Simulation summary

We ran BEEF-vdW on rev-vdW-DF2 geometries on an ordered monolayer of the thiol C6H6S (R-SH → RS* + H*, R = phenyl, H* on a surface anion) on pristine α-Al2O3(1-102) (Γ = 2.74 molecules nm⁻², 2/cell) (remark: not checked against measurements) and found that its energy change per molecule on reaction of the gas with the uncoated surface (negative if energy is released) is -1.33 eV.

When an ordered monolayer of the thiol C12H23F3S (R-SH → RS* + ½ H2, R = 12,12,12-trifluorododecyl) on bare Ag(111) substrate (Γ = 4.63 molecules nm⁻², 1/cell) is calculated with r2SCAN+rVV10 on rev-vdW-DF2 geometries (remark: not checked against measurements; without the metal adatoms that real thiolates bind), the energy change per molecule on reaction of the gas with the uncoated surface (negative if energy is released) is -1.89 eV.

We ran optB88-vdW on rev-vdW-DF2 geometries on an ordered monolayer of the alkyne C14H26 (Si-H* + R-C≡CH → Si-CH=CHR*, R = dodecyl) on H–Si(110) (one H on each surface Si) (Γ = 3.19 molecules nm⁻², 2/cell) (remark: not checked against measurements) and found that its energy change per molecule on reaction of the gas with the uncoated surface (negative if energy is released) is -3.36 eV.

We ran rev-vdW-DF2 on an ordered monolayer of the alcohol C8H18O (R-OH → RO* + H*, R = octyl, H* on a surface anion) on unmodified ZrO2(001) in the monoclinic phase (Γ = 3.73 molecules nm⁻², 1/cell) (remark: not checked against measurements; the surface may rebuild to a lower form) and found that its energy change per molecule on reaction of the gas with the uncoated surface (negative if energy is released) is -2.52 eV and its monolayer formation energy per unit area from the uncoated surface and the gas (negative if favourable) is -9.4 eV/nm².

When an ordered monolayer of the thiol C6H6S (R-SH → RS* + H*, R = phenyl, H* on a surface anion) on bare rutile GeO2(110) (3.74 molecules per nm², 2 per cell) is calculated with r2SCAN+rVV10 on rev-vdW-DF2 geometries (remark: not checked against measurements; sensitive to the slab's thickness), the energy change per molecule on reaction of the gas with the uncoated surface (negative if energy is released) is -1.51 eV.

When an ordered monolayer of the thiol C10H5F17S (R-SH → RS* + ½ H2, R = 1H,1H,2H,2H-perfluorodecyl) on bare Re(0001) substrate (Γ = 3.81 molecules nm⁻², 1/cell) is calculated with r2SCAN+rVV10 on rev-vdW-DF2 geometries (remark: not checked against measurements), the energy change per molecule on reaction of the gas with the uncoated surface (negative if energy is released) is -3.09 eV and the Φ_bare is 5.19 eV.

When an ordered monolayer of the amine C10H6F17N (R-NH2 → RNH2*, R = 1H,1H,2H,2H-perfluorodecyl) on bare Au(111) (2.75 molecules per nm², 1 per cell) is calculated with rev-vdW-DF2 (remark: not checked against measurements; without the herringbone reconstruction), the energy change per molecule on reaction of the gas with the uncoated surface (negative if energy is released) is -1.33 eV, the monolayer formation energy per unit area from the uncoated surface and the gas (negative if favourable) is -3.7 eV/nm² and the Φ_bare is 5.47 eV.

We ran rev-vdW-DF2 on an ordered monolayer of the carboxylic acid C5H10O2 (R-COOH → RCOO* + H*, R = butyl, H* on a surface anion) on pristine GaN(10-10) (Γ = 2.43 molecules nm⁻², 2/cell) (remark: not checked against measurements) and found that its energy change per molecule on reaction of the gas with the uncoated surface (negative if energy is released) is -3.70 eV and its monolayer formation energy per unit area from the uncoated surface and the gas (negative if favourable) is -9.0 eV/nm².

When an ordered monolayer of the carboxylic acid C12H22O2 (R-COOH → RCOO* + H*, R = undec-10-enyl, H* on a surface anion) on bare AlN(10-10) (2.59 molecules per nm², 2 per cell) is calculated with BEEF-vdW on rev-vdW-DF2 geometries (remark: not checked against measurements), the energy change per molecule on reaction of the gas with the uncoated surface (negative if energy is released) is -4.84 eV.

We ran optB88-vdW on rev-vdW-DF2 geometries on an ordered monolayer of the phosphonic acid C6H2F5O3P (R-PO(OH)2 → RPO3H* + ½ H2, R = pentafluorophenyl) on pristine TiN(100) (Γ = 2.8 molecules nm⁻², 1/cell) (remark: not checked against measurements) and found that its energy change per molecule on reaction of the gas with the uncoated surface (negative if energy is released) is -3.49 eV.

We ran BEEF-vdW on rev-vdW-DF2 geometries on an ordered monolayer of the thiol C12H23F3S (R-SH → RS* + ½ H2, R = 12,12,12-trifluorododecyl) on bare Ta(110) substrate (Γ = 3.26 molecules nm⁻², 1/cell) (remark: not checked against measurements) and found that its energy change per molecule on reaction of the gas with the uncoated surface (negative if energy is released) is -3.59 eV and its Φ_bare is 5.00 eV.

When an ordered monolayer of the carboxylic acid C7H6O2 (R-COOH → RCOO* + H*, R = phenyl, H* on a surface anion) on pristine MgO(100) (Γ = 4.55 molecules nm⁻², 2/cell) is calculated with BEEF-vdW on rev-vdW-DF2 geometries (remark: not checked against measurements), the energy change per molecule on reaction of the gas with the uncoated surface (negative if energy is released) is -1.42 eV.

We ran rev-vdW-DF2 on an ordered monolayer of the alcohol C10H5F17O (R-OH → RO* + H*, R = 1H,1H,2H,2H-perfluorodecyl, H* on a surface anion) on bare tetragonal SrTiO3(001), TiO2-ended (Γ = 3.3 molecules nm⁻², 1/cell) (remark: not checked against measurements) and found that its energy change per molecule on reaction of the gas with the uncoated surface (negative if energy is released) is -1.95 eV and its monolayer formation energy per unit area from the uncoated surface and the gas (negative if favourable) is -6.5 eV/nm².

When an ordered monolayer of the thiol C12H10S (R-SH → RS* + ½ H2, R = biphenyl-4-yl) on bare Ni(111) substrate (Γ = 3.85 molecules nm⁻², 2/cell) is calculated with BEEF-vdW on rev-vdW-DF2 geometries (remark: not checked against measurements), the energy change per molecule on reaction of the gas with the uncoated surface (negative if energy is released) is -1.67 eV and the Φ_bare is 5.27 eV.

When an ordered monolayer of the amine C6H7N (R-NH2 → RNH2*, R = phenyl) on clean Ta-terminated θ-TaN(0001) (Γ = 4.48 molecules nm⁻², 2/cell) is calculated with r2SCAN+rVV10 on rev-vdW-DF2 geometries (remark: not checked against measurements; the uncoated surface has a lower, rebuilt form; a ring has leant over, and binds through its carbons), the energy change per molecule on reaction of the gas with the uncoated surface (negative if energy is released) is -2.52 eV.

When an ordered monolayer of the aminosilane C10H17NSi (O-H* + R-SiMe2(NMe2) → O-SiMe2R* + HNMe2, R = phenyl) on monoclinic HfO2(001) hydroxylated to 7.6 bridging OH nm⁻² (Γ = 2.53 molecules nm⁻², 2/cell) is calculated with r2SCAN+rVV10 on rev-vdW-DF2 geometries (remark: not checked against measurements), the energy change per molecule on reaction of the gas with the uncoated surface (negative if energy is released) is -1.02 eV.

When an ordered monolayer of the sulfonic acid C8H18O3S (R-SO3H → RSO3* + ½ H2, R = octyl) on bare Ir(111) substrate (Γ = 5.24 molecules nm⁻², 1/cell) is calculated with BEEF-vdW on rev-vdW-DF2 geometries (remark: not checked against measurements; a thicker slab probably binds a little more strongly), the energy change per molecule on reaction of the gas with the uncoated surface (negative if energy is released) is -0.65 eV.

When an ordered monolayer of the silanetriol C7H10O3Si (O-H* + R-Si(OH)3 → O-Si(OH)2R* + H2O, R = benzyl) on α-quartz SiO2(0001) with 9.7 geminal silanols per nm² (4.87 molecules per nm², 2 per cell) is calculated with r2SCAN+rVV10 on rev-vdW-DF2 geometries (remark: not checked against measurements; the silanes aren't cross-linked; includes a rearrangement of the surface), the energy change per molecule on reaction of the gas with the uncoated surface (negative if energy is released) is -0.79 eV.

When an ordered monolayer of the thiol C4H10S (R-SH → RS* + ½ H2, R = butyl) on bare Ru(10-10) substrate (Γ = 4.36 molecules nm⁻², 1/cell) is calculated with optB88-vdW on rev-vdW-DF2 geometries (remark: not checked against measurements), the energy change per molecule on reaction of the gas with the uncoated surface (negative if energy is released) is -2.75 eV.

We ran optB88-vdW on rev-vdW-DF2 geometries on an ordered monolayer of the phosphonic acid C11H23O3P (R-PO(OH)2 → RPO3H* + H*, R = undec-10-enyl, H* on a surface anion) on bare anatase TiO2(101) (5.17 molecules per nm², 2 per cell) (remark: not checked against measurements; protons moved, so the layer isn't quite the equation's product) and found that its energy change per molecule on reaction of the gas with the uncoated surface (negative if energy is released) is -3.16 eV.

We ran rev-vdW-DF2 on an ordered monolayer of the phosphonic acid C11H26NO3P (R-PO(OH)2 → RPO3H* + ½ H2, R = 11-aminoundecyl) on bare Rh(111) (4.6 molecules per nm², 2 per cell) (remark: not checked against measurements) and found that its energy change per molecule on reaction of the gas with the uncoated surface (negative if energy is released) is -2.42 eV, its monolayer formation energy per unit area from the uncoated surface and the gas (negative if favourable) is -11.1 eV/nm² and its Φ_bare is 5.46 eV.

When an ordered monolayer of C6H6O (R-OH → RO* + H*, R = phenyl, H* on a surface anion) on pristine RuO2(110) (Γ = 5.1 molecules nm⁻², 2/cell) is calculated with BEEF-vdW on rev-vdW-DF2 geometries (remark: not checked against measurements; r2SCAN+rVV10's magnetism here may be an artefact; without spin, though the layer may be magnetic), the energy change per molecule on reaction of the gas with the uncoated surface (negative if energy is released) is -1.16 eV.

We ran BEEF-vdW on rev-vdW-DF2 geometries on an ordered monolayer of the amine C12H27N (R-NH2 → RNH2*, R = dodecyl) on bare Ti(0001) substrate (Γ = 4.49 molecules nm⁻², 1/cell) (remark: not checked against measurements; r2SCAN+rVV10's magnetism here may be an artefact; without spin, though the layer may be magnetic) and found that its energy change per molecule on reaction of the gas with the uncoated surface (negative if energy is released) is -1.66 eV.

When an ordered monolayer of the amine C8H19N (R-NH2 → RNH2*, R = octyl) on bare Al(111) (3.63 molecules per nm², 1 per cell) is calculated with optB88-vdW on rev-vdW-DF2 geometries (remark: not checked against measurements; a thicker slab binds a little more weakly), the energy change per molecule on reaction of the gas with the uncoated surface (negative if energy is released) is -1.58 eV.

We ran optB88-vdW on rev-vdW-DF2 geometries on an ordered monolayer of the carboxylic acid C5H10O2 (R-COOH → RCOO* + H*, R = butyl, H* on a surface anion) on clean hexagonal La2O3(0001) slab (Γ = 2.99 molecules nm⁻², 2/cell) (remark: not checked against measurements; includes a rearrangement of the surface) and found that its energy change per molecule on reaction of the gas with the uncoated surface (negative if energy is released) is -2.32 eV.

We ran rev-vdW-DF2 on an ordered monolayer of the phosphonic acid C10H6F17O3P (R-PO(OH)2 → RPO3H* + ½ H2, R = 1H,1H,2H,2H-perfluorodecyl) on bare NiAl(110) (2.47 molecules per nm², 2 per cell) (remark: not checked against measurements) and found that its energy change per molecule on reaction of the gas with the uncoated surface (negative if energy is released) is -2.86 eV, its monolayer formation energy per unit area from the uncoated surface and the gas (negative if favourable) is -7.1 eV/nm² and its Φ_bare is 4.89 eV.

We ran r2SCAN+rVV10 on rev-vdW-DF2 geometries on an ordered monolayer of the sulfonic acid C12H26O3S (R-SO3H → RSO3* + H*, R = dodecyl, H* on a surface anion) on clean rutile SnO2(110) (Γ = 2.33 molecules nm⁻², 1/cell) (remark: not checked against measurements; sensitive to the slab's thickness) and found that its energy change per molecule on reaction of the gas with the uncoated surface (negative if energy is released) is -4.26 eV.

We ran optB88-vdW on rev-vdW-DF2 geometries on an ordered monolayer of the alkyne C8H6 (R-C≡CH → RCC* + ½ H2, R = phenyl) on bare Pt(111) substrate (Γ = 3.75 molecules nm⁻², 1/cell) (remark: not checked against measurements) and found that its energy change per molecule on reaction of the gas with the uncoated surface (negative if energy is released) is -1.65 eV.

We ran r2SCAN+rVV10 on rev-vdW-DF2 geometries on an ordered monolayer of the thiol C10H5F17S (R-SH → RS* + ½ H2, R = 1H,1H,2H,2H-perfluorodecyl) on bare CoSi2(111), ending in a Si-Co-Si trilayer (Γ = 2.73 molecules nm⁻², 1/cell) (remark: not checked against measurements) and found that its energy change per molecule on reaction of the gas with the uncoated surface (negative if energy is released) is -2.36 eV and its Φ_bare is 5.34 eV.

When an ordered monolayer of the alkyne C10H18 (C-H* + R-C≡CH → C-CH=CHR*, R = octyl) on diamond(111) surface whose top C atoms each carry one H (Γ = 5.21 molecules nm⁻², 2/cell) is calculated with rev-vdW-DF2 (remark: not checked against measurements), the energy change per molecule on reaction of the gas with the uncoated surface (negative if energy is released) is -1.84 eV and the monolayer formation energy per unit area from the uncoated surface and the gas (negative if favourable) is -9.6 eV/nm².

We ran BEEF-vdW on rev-vdW-DF2 geometries on an ordered monolayer of the phosphonic acid C11H26NO3P (R-PO(OH)2 → RPO3H* + ½ H2, R = 11-aminoundecyl) on bare Cu(100) (5.26 molecules per nm², 2 per cell) (remark: not checked against measurements; a proton has passed between the heads, so the equation gives their average form) and found that its energy change per molecule on reaction of the gas with the uncoated surface (negative if energy is released) is -1.91 eV.

When an ordered monolayer of the phosphonic acid C12H27O3P (R-PO(OH)2 → RPO3H* + ½ H2, R = dodecyl) on bare Pd(111) substrate (Γ = 3.81 molecules nm⁻², 1/cell) is calculated with BEEF-vdW on rev-vdW-DF2 geometries (remark: not checked against measurements; r2SCAN+rVV10's magnetism here may be an artefact), the energy change per molecule on reaction of the gas with the uncoated surface (negative if energy is released) is -1.20 eV and the Φ_bare is 5.47 eV.